DFT results

Ba₂ZnN₂ (I4/mmm) | r2SCAN | rms displacement of Ba along c at 298 K: 0.103 Å | u_rms,⊥c(Ba, 298 K): 0.103 Å | rms displacement of Zn along c at 298 K: 0.101 Å | u_rms,⊥c(Zn, 298 K): 0.104 Å | rms displacement of N along c at 298 K: 0.108 Å | u_rms,⊥c(N, 298 K): 0.136 Å
K₂PtCl₄ (P4/mmm) | r2SCAN+rVV10 | rms displacement of K along c at 298 K: 0.142 Å | u_rms,⊥c(K, 298 K): 0.165 Å | rms displacement of Pt along c at 298 K: 0.135 Å | u_rms,⊥c(Pt, 298 K): 0.124 Å | rms displacement of Cl along c at 298 K: 0.171 Å | u_rms,⊥c(Cl, 298 K): 0.136 Å
MgFeCrO₄ (P4₁22) | r2SCAN+U | rms displacement of Mg along c at 298 K: 0.070 Å | u_rms,⊥c(Mg, 298 K): 0.070 Å | rms displacement of Fe along c at 298 K: 0.067 Å | u_rms,⊥c(Fe, 298 K): 0.066 Å | rms displacement of Cr along c at 298 K: 0.057 Å | u_rms,⊥c(Cr, 298 K): 0.058 Å
Ba₃GdRe₂O₉ (P6₃/mmc) | r2SCAN | rms displacement of Ba along c at 298 K: 0.096 Å | u_rms,⊥c(Ba, 298 K): 0.093 Å | rms displacement of Gd along c at 298 K: 0.058 Å | u_rms,⊥c(Gd, 298 K): 0.063 Å | rms displacement of Re along c at 298 K: 0.055 Å | u_rms,⊥c(Re, 298 K): 0.059 Å
Sr₂Re₆S₁₁ (R3̄c) | r2SCAN | rms displacement of Sr along c at 298 K: 0.092 Å | u_rms,⊥c(Sr, 298 K): 0.149 Å | rms displacement of Re along c at 298 K: 0.063 Å | u_rms,⊥c(Re, 298 K): 0.069 Å | rms displacement of S along c at 298 K: 0.088 Å | u_rms,⊥c(S, 298 K): 0.090 Å
Hf₂FePtBi₂ (I4̄2d) | r2SCAN | rms displacement of Hf along c at 298 K: 0.068 Å | u_rms,⊥c(Hf, 298 K): 0.068 Å | rms displacement of Fe along c at 298 K: 0.067 Å | u_rms,⊥c(Fe, 298 K): 0.069 Å | rms displacement of Pt along c at 298 K: 0.068 Å | u_rms,⊥c(Pt, 298 K): 0.066 Å
Sr₆YMn(BO₃)₆ (P1̄) | r2SCAN+U | rms displacement of Mn along the a axis at 298 K: 0.068 Å | square root of the b-axis mean-square displacement of Mn at 298 K: 0.067 Å | rms displacement of Mn along c at 298 K: 0.075 Å | rms displacement of B along the a axis at 298 K: 0.079 Å | square root of the b-axis mean-square displacement of B at 298 K: 0.078 Å | rms displacement of B along c at 298 K: 0.079 Å
FeAl₂B₂ (P4/mbm) | r2SCAN | rms displacement of Fe along c at 298 K: 0.068 Å | u_rms,⊥c(Fe, 298 K): 0.052 Å | rms displacement of Al along c at 298 K: 0.066 Å | u_rms,⊥c(Al, 298 K): 0.062 Å | rms displacement of B along c at 298 K: 0.064 Å | u_rms,⊥c(B, 298 K): 0.065 Å
CeTi₂O₆ (C2/c) | r2SCAN | rms displacement of O along the a axis at 298 K: 0.084 Å | square root of the b-axis mean-square displacement of O at 298 K: 0.083 Å | rms displacement of O along c at 298 K: 0.080 Å
okayamalite (Ca₂SiB₂O₇) | r2SCAN | rms displacement of Ca along c at 298 K: 0.071 Å | u_rms,⊥c(Ca, 298 K): 0.070 Å | rms displacement of Si along c at 298 K: 0.061 Å | u_rms,⊥c(Si, 298 K): 0.053 Å | rms displacement of B along c at 298 K: 0.062 Å | u_rms,⊥c(B, 298 K): 0.067 Å
YCuW₂O₈ (P2/c) | r2SCAN | rms displacement of W along the a axis at 298 K: 0.072 Å | square root of the b-axis mean-square displacement of W at 298 K: 0.083 Å | rms displacement of W along c at 298 K: 0.076 Å | rms displacement of O along the a axis at 298 K: 0.098 Å | square root of the b-axis mean-square displacement of O at 298 K: 0.107 Å | rms displacement of O along c at 298 K: 0.097 Å
Ba₂WMoO₈ (I4̄) | r2SCAN | rms displacement of O along c at 298 K: 0.123 Å | u_rms,⊥c(O, 298 K): 0.122 Å
Ca₅SnS₆ (C2/m) | r2SCAN | rms displacement of S along the a axis at 298 K: 0.093 Å | square root of the b-axis mean-square displacement of S at 298 K: 0.094 Å | rms displacement of S along c at 298 K: 0.094 Å
CsIO₃ (R3m) | r2SCAN | rms displacement of Cs along c at 298 K: 0.138 Å | u_rms,⊥c(Cs, 298 K): 0.138 Å | rms displacement of I along c at 298 K: 0.104 Å | u_rms,⊥c(I, 298 K): 0.112 Å | rms displacement of O along c at 298 K: 0.154 Å | u_rms,⊥c(O, 298 K): 0.155 Å
Ba₃AlS₄Br (Pnma) | r2SCAN+rVV10 | rms displacement of Ba along the a axis at 298 K: 0.111 Å | square root of the b-axis mean-square displacement of Ba at 298 K: 0.099 Å | rms displacement of Ba along c at 298 K: 0.115 Å | rms displacement of Al along the a axis at 298 K: 0.096 Å | square root of the b-axis mean-square displacement of Al at 298 K: 0.087 Å | rms displacement of Al along c at 298 K: 0.092 Å
Al2Te2Se (Imm2) | r2SCAN+rVV10 | rms displacement of Se along the a axis at 298 K: 0.161 Å | square root of the b-axis mean-square displacement of Se at 298 K: 0.110 Å | rms displacement of Se along c at 298 K: 0.105 Å
BaSrMgSe3 (Pnma) | r2SCAN+rVV10 | rms displacement of Ba along the a axis at 298 K: 0.103 Å | square root of the b-axis mean-square displacement of Ba at 298 K: 0.102 Å | rms displacement of Ba along c at 298 K: 0.105 Å | rms displacement of Sr along the a axis at 298 K: 0.108 Å | square root of the b-axis mean-square displacement of Sr at 298 K: 0.101 Å | rms displacement of Sr along c at 298 K: 0.115 Å
Ba₃AgSbO₆ (R3̄c) | r2SCAN | rms displacement of Ag along c at 298 K: 0.077 Å | u_rms,⊥c(Ag, 298 K): 0.167 Å | rms displacement of Ba along c at 298 K: 0.088 Å | u_rms,⊥c(Ba, 298 K): 0.086 Å | rms displacement of Sb along c at 298 K: 0.064 Å | u_rms,⊥c(Sb, 298 K): 0.067 Å
Cu₂ZnMnS₄ (I4̄2m) | r2SCAN | rms displacement of Cu along c at 298 K: 0.124 Å | u_rms,⊥c(Cu, 298 K): 0.118 Å | rms displacement of Zn along c at 298 K: 0.119 Å | u_rms,⊥c(Zn, 298 K): 0.118 Å | rms displacement of Mn along c at 298 K: 0.108 Å | u_rms,⊥c(Mn, 298 K): 0.107 Å
BaMg₂(PO₄)₂ (R3̄) | r2SCAN | rms displacement of Ba along c at 298 K: 0.104 Å | u_rms,⊥c(Ba, 298 K): 0.090 Å | rms displacement of Mg along c at 298 K: 0.091 Å | u_rms,⊥c(Mg, 298 K): 0.067 Å | rms displacement of P along c at 298 K: 0.072 Å | u_rms,⊥c(P, 298 K): 0.060 Å
AgB₃O₅ (Pna2₁) | r2SCAN | rms displacement of Ag along the a axis at 298 K: 0.109 Å | square root of the b-axis mean-square displacement of Ag at 298 K: 0.089 Å | rms displacement of Ag along c at 298 K: 0.124 Å | rms displacement of B along the a axis at 298 K: 0.068 Å | square root of the b-axis mean-square displacement of B at 298 K: 0.065 Å | rms displacement of B along c at 298 K: 0.075 Å
M-YTaO4 (C2/c) | r2SCAN | rms displacement of Y along the a axis at 298 K: 0.064 Å | square root of the b-axis mean-square displacement of Y at 298 K: 0.063 Å | rms displacement of Y along c at 298 K: 0.065 Å | rms displacement of Ta along the a axis at 298 K: 0.058 Å | square root of the b-axis mean-square displacement of Ta at 298 K: 0.061 Å | rms displacement of Ta along c at 298 K: 0.053 Å
M′-SmTaO₄ | r2SCAN | rms displacement of O along the a axis at 298 K: 0.076 Å | square root of the b-axis mean-square displacement of O at 298 K: 0.077 Å | rms displacement of O along c at 298 K: 0.078 Å
InAlTeO6 (P-31c) | r2SCAN | rms displacement of In along c at 298 K: 0.058 Å | u_rms,⊥c(In, 298 K): 0.062 Å | rms displacement of Al along c at 298 K: 0.070 Å | u_rms,⊥c(Al, 298 K): 0.057 Å | rms displacement of Te along c at 298 K: 0.055 Å | u_rms,⊥c(Te, 298 K): 0.048 Å
La₂P₃N₇ (C2/c) | r2SCAN | rms displacement of N along the a axis at 298 K: 0.069 Å | square root of the b-axis mean-square displacement of N at 298 K: 0.065 Å | rms displacement of N along c at 298 K: 0.068 Å
NaLiNi(PO₄)F (P2₁/c) | r2SCAN+U | rms displacement of Ni along the a axis at 298 K: 0.075 Å | square root of the b-axis mean-square displacement of Ni at 298 K: 0.070 Å | rms displacement of Ni along c at 298 K: 0.069 Å | rms displacement of P along the a axis at 298 K: 0.068 Å | square root of the b-axis mean-square displacement of P at 298 K: 0.065 Å | rms displacement of P along c at 298 K: 0.068 Å
Ba₂InO₃Br (P4/nmm) | r2SCAN | rms displacement of Br along c at 298 K: 0.127 Å | u_rms,⊥c(Br, 298 K): 0.106 Å
Y2O2(CN2) (P-3m1) | r2SCAN | rms displacement of N along c at 298 K: 0.075 Å | u_rms,⊥c(N, 298 K): 0.110 Å
MgNb2O6 (P21/c) | r2SCAN | rms displacement of Mg along the a axis at 298 K: 0.063 Å | square root of the b-axis mean-square displacement of Mg at 298 K: 0.101 Å | rms displacement of Mg along c at 298 K: 0.073 Å | rms displacement of Nb along the a axis at 298 K: 0.063 Å | square root of the b-axis mean-square displacement of Nb at 298 K: 0.070 Å | rms displacement of Nb along c at 298 K: 0.063 Å
SrCaSn₂Te₄ (P2/m) | r2SCAN+rVV10 | rms displacement of Sr along the a axis at 298 K: 0.110 Å | square root of the b-axis mean-square displacement of Sr at 298 K: 0.104 Å | rms displacement of Sr along c at 298 K: 0.113 Å | rms displacement of Ca along the a axis at 298 K: 0.118 Å | square root of the b-axis mean-square displacement of Ca at 298 K: 0.114 Å | rms displacement of Ca along c at 298 K: 0.120 Å
Li2MgBr4 (Cmmm) | r2SCAN | rms displacement of Li along the a axis at 298 K: 0.193 Å | square root of the b-axis mean-square displacement of Li at 298 K: 0.198 Å | rms displacement of Li along c at 298 K: 0.184 Å | rms displacement of Mg along the a axis at 298 K: 0.141 Å | square root of the b-axis mean-square displacement of Mg at 298 K: 0.127 Å | rms displacement of Mg along c at 298 K: 0.119 Å
Ba₃SrRu₂O₉ (P3̄m1) | r2SCAN | rms displacement of O along c at 298 K: 0.111 Å | u_rms,⊥c(O, 298 K): 0.106 Å